DFT results

When Zn on Si's site next to Zn on Si's site in diamond cubic Si [Fd-3m] (charge +1, spin 1/2, about C2h symmetry, nucleus: Si with 4 Si at 2.35 to 2.36 Å, 5.9 Å from the atom with the most spin, mean of 4 alike) is calculated with PBEsol on HSE06 geometries (remark: probably depends on the cell's size; sensitive to the k-mesh; rough, as it's sensitive to the k-mesh; the isotropic part lacks core polarization), the isotropic hyperfine constant a(²⁹Si) is -1.15 MHz and the ²⁹Si dipolar hyperfine coupling T (A∥ = a_iso + 2T) is -1.10 MHz.